Calculated properties

crystal & case & method & remark & result \\
\hline
clean W(110) & reaction HfCp(NMe2)3 → C11H22HfN3* + H* (by C-H scission; HfCp(NMe2)3 = (cyclopentadienyl)tris(dimethylamido)hafnium) at a full inhibitor layer of acetic acid (bound by AcOH → C2H3O2* + ½ H2; 7.4 per nm²), less one molecule per cell,, 1.48 nm² surface unit cell, gas-phase pressure of 10 Pa & transition-state theory on optB88-vdW//r2SCAN+rVV10 & not checked against measurements; a product has no bond to the surface, and might desorb; assumes that the H is carried off; with estimated vibrations & log10 of the net rate per site in s⁻¹ at 150 °C, ignoring competing reactions -27.5; log10 of the net rate per site in s⁻¹ at 250 °C, ignoring competing reactions -23.6; log10 of the net rate per site in s⁻¹ at 350 °C, ignoring competing reactions -20.9 \\
amorphous Al2O3 with 7.2 OH per nm² & reaction InMe3 → InC2H6* + CH3* (InMe3 = trimethylindium), 1.11 nm² cell, gas at 10 Pa & transition-state theory on rev-vdW-DF2//r2SCAN+rVV10 & this method missed its lab check on sticking probabilities; includes a surface proton's move; one patch of a glass that a learned potential made; the product can fall back, so it assumes a further step that takes 1 s; the slab has a lower form & log10 of the net rate per site in s⁻¹ at 150 °C, ignoring competing reactions -2.4; log10 of the net rate per site in s⁻¹ at 250 °C, ignoring competing reactions -4.9; log10 of the net rate per site in s⁻¹ at 350 °C, ignoring competing reactions -6.6; log10 of the net rate per site in s⁻¹ at 450 °C, ignoring competing reactions -7.8 \\
amorphous Si3N4 with 4.3 NH2 and 4.3 NH per nm² & reaction Ru(PhEt)(Et-chd) → Ru(PhEt)* + Et-chd (Ru(PhEt)(Et-chd) = (1-ethyl-1,4-cyclohexadiene)(ethylbenzene)ruthenium) at a full inhibitor layer of acetic acid (bound by AcOH + NH2* → C2H3O2* + NH3; 4.3 per nm²), 1.16 nm² cell, gas at 10 Pa & transition-state theory on optB88-vdW//r2SCAN+rVV10 & not checked against measurements; a spectator ligand has slipped on or left its metal; crowded by its periodic images; from a constrained structure, not a true saddle; its edge-sharing tetrahedra may be unusually reactive; one patch of a glass that a learned potential made; the products lie above the transition state; the separated products may be too high; the slab has a lower form; with estimated vibrations & log10 of the net rate per site in s⁻¹ at 150 °C, ignoring competing reactions -18.4; log10 of the net rate per site in s⁻¹ at 250 °C, ignoring competing reactions -14.5; log10 of the net rate per site in s⁻¹ at 350 °C, ignoring competing reactions -12.0 \\
amorphous HfO2 with 6.7 OH per nm² & reaction [C11H19O2]* + HfCp(NMe2)3 → NMe2* + [C11H19O2]Hf(C5H5)(NMe2)2* (HfCp(NMe2)3 = (cyclopentadienyl)tris(dimethylamido)hafnium) at a full inhibitor layer of 2,2,6,6-tetramethyl-3,5-heptanedione (enol) (bound by Hthd + OH* → C11H19O2* + H2O; 1.7 per nm²), 1.19 nm² cell, gas at 10 Pa & transition-state theory on optB88-vdW//r2SCAN+rVV10 & not checked against measurements; from a constrained structure, not a true saddle; one patch of a glass that a learned potential made; the final products' energy is unknown; with estimated vibrations & log10 of the net rate per site in s⁻¹ at 150 °C, ignoring competing reactions -50.8; log10 of the net rate per site in s⁻¹ at 250 °C, ignoring competing reactions -42.4; log10 of the net rate per site in s⁻¹ at 350 °C, ignoring competing reactions -36.8 \\
SiOCH, modeled as methylated amorphous SiO$_{2}$ with 2.8 Si-CH$_{3}$ and 1.4 OH per nm² & reaction CoCp(CO)2 → Co(C5H5)(CO)* + CO (CoCp(CO)2 = dicarbonyl(cyclopentadienyl)cobalt), 1.45 nm² surface unit cell, gas-phase pressure of 10 Pa & transition-state theory on HSE06-D3(BJ)//r2SCAN+rVV10 & r2SCAN+rVV10 missed its lab check on sticking probabilities; one patch of a glass that a learned potential made; the slab may have a lower form; with estimated vibrations & log10 of the net rate per site in s⁻¹ at 150 °C, ignoring competing reactions -14.2; log10 of the net rate per site in s⁻¹ at 250 °C, ignoring competing reactions -11.5; log10 of the net rate per site in s⁻¹ at 350 °C, ignoring competing reactions -9.7; log10 of the net rate per site in s⁻¹ at 450 °C, ignoring competing reactions -8.4 \\
clean Mo(110) & reaction C5H7N2* + H2 → IMe + H* at a full inhibitor layer of 1,3-dimethylimidazol-2-ylidene (bound by IMe → C5H7N2* + ½ H2; 2.6 per nm²), 1.54 nm² surface unit cell, gas-phase pressure of 10 Pa & transition-state theory on r2SCAN+rVV10 & this method missed its lab check on layers' densities and losses; a lower path may exist; the loss may only thin the layer; the saddle may be that of another motion & log10 of the net rate per site in s⁻¹ at 150 °C, ignoring competing reactions -22.2; log10 of the net rate per site in s⁻¹ at 250 °C, ignoring competing reactions -14.0; log10 of the net rate per site in s⁻¹ at 350 °C, ignoring competing reactions -9.0; log10 of the net rate per site in s⁻¹ at 450 °C, ignoring competing reactions -6.3 \\
OH-terminated a-WO$_{3}$ (4.1 OH/nm²) as a model for tungsten native oxide & reaction Hf(NMe2)4 → HfC8H24N4(H2)* (in which the surface's O-H bond parts, with what it took from the surface in brackets; Hf(NMe2)4 = tetrakis(dimethylamido)hafnium) at a full inhibitor layer of (dimethylamino)trimethylsilane (bound by SiMe3(NMe2) + H* → SiC3H9* + C2H7N; 2.7 per nm²), 1.46 nm² surface unit cell, gas-phase pressure of 10 Pa & transition-state theory on rev-vdW-DF2//r2SCAN+rVV10 & not checked against measurements; a higher saddle may lie on the way; from a constrained structure, not a true saddle; one patch of a glass that a learned potential made; the product can fall back, so it assumes a further step that takes 1 s; with estimated vibrations & log10 of the net rate per site in s⁻¹ at 150 °C, ignoring competing reactions -42.4; log10 of the net rate per site in s⁻¹ at 250 °C, ignoring competing reactions -37.9; log10 of the net rate per site in s⁻¹ at 350 °C, ignoring competing reactions -34.8 \\
TiN(100) (clean surface) & reaction [C5H7O2]* + RuO4 → [C5H7O2]O2RuO2* at a full inhibitor layer of acetylacetone (enol) (bound by Hacac → C5H7O2* + ½ H2; 3.4 per nm²), 1.78 nm² surface unit cell, gas-phase pressure of 10 Pa & transition-state theory on optB88-vdW//r2SCAN+rVV10 & not checked against measurements; each molecule is taken to wait as the bound ion; its electronic state is in doubt; the adsorbed precursor is ionized, so this holds only at about one per cell; the product can fall back, so it assumes a further step that takes 1 s; with estimated vibrations & log10 of the net rate per site in s⁻¹ at 150 °C, ignoring competing reactions -3.2; log10 of the net rate per site in s⁻¹ at 250 °C, ignoring competing reactions -1.1; log10 of the net rate per site in s⁻¹ at 350 °C, ignoring competing reactions -1.2 \\
bare Ru(0001) & reaction Ru(PhEt)(Et-chd) → Ru(PhEt)* + Et-chd* (Ru(PhEt)(Et-chd) = (1-ethyl-1,4-cyclohexadiene)(ethylbenzene)ruthenium) at a full inhibitor layer of (dimethylamino)trimethylsilane (bound by SiMe3(NMe2) → SiC5H14N* + ½ H2; 1.9 per nm²), 1.57 nm² cell, gas at 10 Pa & transition-state theory on rev-vdW-DF2//r2SCAN+rVV10 & not checked against measurements; a by-product's leaving isn't counted; a spectator ligand has slipped on or left its metal; from a constrained structure, not a true saddle; the inhibitors move aside, over an unknown barrier; with estimated vibrations & log10 of the net rate per site in s⁻¹ at 150 °C, ignoring competing reactions -27.9; log10 of the net rate per site in s⁻¹ at 250 °C, ignoring competing reactions -22.6; log10 of the net rate per site in s⁻¹ at 350 °C, ignoring competing reactions -19.0 \\
clean Cu(111) & reaction [C2H5O]* + MoCl5 → Cl* + [C2H5O]MoCl4* at a full inhibitor layer of ethanol (bound by EtOH → C2H5O* + ½ H2; 4.7 per nm²), 1.48 nm² surface unit cell, gas-phase pressure of 10 Pa & transition-state theory on r2SCAN+rVV10 & not checked against measurements; no saddle was found; the product can fall back, so it assumes a further step that takes 1 s; the products lie above the transition state; with estimated vibrations & log10 of the net rate per site in s⁻¹ at 250 °C, ignoring competing reactions -1.1; log10 of the net rate per site in s⁻¹ at 400 °C, ignoring competing reactions -0.8; log10 of the net rate per site in s⁻¹ at 550 °C, ignoring competing reactions -0.6 \\
amorphous TiO$_{2}$ with 4.1 OH/nm² & reaction O-H* + TiCl4 → O-TiCl3* + HCl at a full inhibitor layer of butanethiol (bound by BuSH + OH* → C4H9S* + H2O; 2.7 per nm²), 1.46 nm² surface unit cell, gas-phase pressure of 10 Pa & transition-state theory on HSE06-D3(BJ)//r2SCAN+rVV10 & not checked against measurements; an unconfirmed saddle; one patch of a glass that a learned potential made; the separated products may be too high; with estimated vibrations & log10 of the net rate per site in s⁻¹ at 150 °C, ignoring competing reactions 1.9; log10 of the net rate per site in s⁻¹ at 250 °C, ignoring competing reactions 3.8; log10 of the net rate per site in s⁻¹ at 350 °C, ignoring competing reactions 4.2 \\
bare Co(0001) & reaction MoO2Cl2 → MoO2Cl* + Cl* at a full inhibitor layer of (dimethylamino)trimethylsilane (bound by SiMe3(NMe2) → SiC5H14N* + ½ H2; 2.0 per nm²), less one molecule per cell,, 1.47 nm² cell, gas at 10 Pa & transition-state theory on optB88-vdW//r2SCAN+rVV10 & not checked against measurements; an upper limit; with estimated vibrations & log10 of the net rate per site in s⁻¹ at 250 °C, ignoring competing reactions 4.2; log10 of the net rate per site in s⁻¹ at 400 °C, ignoring competing reactions 4.2; log10 of the net rate per site in s⁻¹ at 550 °C, ignoring competing reactions 4.1 \\